Calculated properties

Compound; Symmetry; Case; Method; Remark; Work function Φ [eV]
ZrMnGe; -; (001) film, about 14 Å thick (on the ordered crystal's own axes), with Hf for the outermost Zr; SOGGA; doubtful; 3.4
tetragonal Nb2MoCo; P4/mmm, no. 123; (110) facet, film thickness 4.5 Å; GGA-PBEsol; -; 4.4
Pd7SnP2; Fmmm; (110) surface, 4.0 Å film; BEEF-vdW; -; 4.9
orthorhombic W2B3; Imm2, no. 44; (100) facet, film thickness 4.5 Å; GGA-PBEsol; -; 5.0
Sr2SnSb2; P4/mbm; (100) surface, 4.1 Å film; MS-B86bl; -; 3.6
tetragonal Co2NiAg; I4/mmm, no. 139; (100) facet, film thickness 3.6 Å; HSE; doubtful; 4.2
Hf2Co3Ge; -; thin (10-10)-oriented layer, with a thickness of about 9 Å, orientation given in the ordered crystal's own axes; r²SCAN; -; 4.1
Pd4P; I41/a; (001) surface, 5.6 Å film; r²SCAN; -; 4.6
TaMn; Pm-3m; (110) surface, 8.6 Å film; r²SCAN; -; 4.8
orthorhombic CaMgIn; Pnma, no. 62; (001) facet, film thickness 4.4 Å; HSE; -; 3.1
monoclinic Sr2In3Bi2; C2/m, no. 12; (100) facet, film thickness 11.2 Å; r²SCAN; -; 3.6
Hf2IrCo2; -; (100) film, about 10 Å thick (on the ordered crystal's own axes), with Ni for the outermost Co; r²SCAN; -; 3.7